DFT results

DFT (PBEsol) predicts that Pt4ZnSi3 in R3 has a K$_0$ of 185 GPa.
r2SCAN meta-GGA predicts that Ti$_4$VC$_4$ in I4/m, #87 has a K$_0$ of 214 GPa.
r2SCAN meta-GGA predicts that NdRhSe$_3$ in P2$_1$/m, #11 has a K$_0$ of 75 GPa.
r2SCAN meta-GGA predicts that Fe3Si in Fm-3m has a K$_0$ of 175 GPa.
r2SCAN+rVV10 predicts that SiAs$_4$S$_4$ in I$\bar{4}$, #82 has a K$_0$ of 21 GPa.
r2SCAN meta-GGA gives Sc$_7$B$_8$O$_3$ in P$\bar{3}$m1, #164 a K$_0$ of 190 GPa.
r2SCAN+rVV10 gives TlNbO2F2 in P31m a K$_0$ of 42 GPa.
r2SCAN meta-GGA gives Th$_3$Ni$_3$Sb$_4$ in I$\bar{4}$3d, #220 a K$_0$ of 112 GPa.
r2SCAN+U gives MnTa2O6 in P42/mnm a K$_0$ of 196 GPa.
r2SCAN meta-GGA predicts that barium hexafluorostannate in R$\bar{3}$, #148 has a K$_0$ of 43 GPa.
r2SCAN meta-GGA predicts that Be$_2$GaF$_7$ in R$\bar{3}$, #148 has a K$_0$ of 30 GPa.
r2SCAN+rVV10 gives PbSn$_2$GeTe$_4$ in Cm, #8 a K$_0$ of 35 GPa.
r2SCAN+rVV10 predicts that SrCaPbSe3 in I4mm has a K$_0$ of 50 GPa.
r2SCAN+rVV10 predicts that ZnBe$_4$Te$_5$ in I$\bar{4}$m2, #119 has a K$_0$ of 59 GPa.
r2SCAN+rVV10 gives Ga$_4$SnTe$_9$ in P4, #75 a K$_0$ of 24 GPa.
DFT (PBEsol) predicts that Ti3Ni20P6 in Fm-3m has a K$_0$ of 219 GPa.
r2SCAN meta-GGA gives La$_2$YTa$_3$O$_{12}$ in C2/c, #15 a K$_0$ of 143 GPa.
r2SCAN meta-GGA gives Sc$_3$BiN in Pm$\bar{3}$m, #221 a K$_0$ of 108 GPa.
r2SCAN+U gives CuMnPt2O7 in P-1 a K$_0$ of 193 GPa.
r2SCAN+rVV10 predicts that K$_2$MoO$_2$F$_4$ in Cm, #8 has a K$_0$ of 37 GPa.
r2SCAN meta-GGA predicts that Na$_2$Ga$_2$SiP$_4$ in P$\bar{4}$2$_1$m, #113 has a K$_0$ of 64 GPa.
r2SCAN meta-GGA gives CuGaSi$_2$As$_4$ in I$\bar{4}$, #82 a K$_0$ of 81 GPa.
r2SCAN+rVV10 predicts that ordered Mg$_{0.75}$Hg$_{0.25}$S$_2$ in R$\bar{3}$, #148 has a K$_0$ of 68 GPa.
r2SCAN+rVV10 gives ZnInNS in Pmn2$_1$, #31 a K$_0$ of 109 GPa.